orthorhombic CaF₄Hg (Cmmm), (010) slab, 11.1 Å thick / rSCAN / valence band maximum below the vacuum level 7.48 eV
PtNiSi2 (P4mm) / PBEsol / a-axis lattice constant 3.263 Å / cell parameter along the c axis 4.854 Å / crystal density 9.957 g/cm^3 / mean NN distance 2.352 Å / average distance d_avg from Si to the 10 nearest atoms 2.575 Å
Sn3PbSeS3 (P4/mmm) / PBE / crystal density 5.856 g/cm^3 / mean NN distance 2.967 Å / a-axis lattice constant 5.934 Å / cell parameter along the c axis 5.947 Å / average distance d_avg from Pb to the 6 nearest atoms 2.969 Å / average distance d_avg from Sn to the 6 nearest atoms 2.969 Å
tetragonal CdTe₂Zn (P4̄m2), Hg substituting for Zn, on 1 of 8 sublattice sites / LDA / a-axis lattice constant 4.402 Å / cell parameter along the c axis 6.279 Å / average distance from the impurity site to the 4 nearest atoms 2.790 Å / volume change per atom 1.300 %